We ran ωB97M-V//ωB97X-D3(BJ) on the gas-phase ion-pair formation e⁻ + Mg(vinyl)Cl → Mg(vinyl)⁺ + Cl⁻ + e⁻ (remark: not checked against measurements) and found that its thermochemical threshold energy at 0 K is 7.98 eV.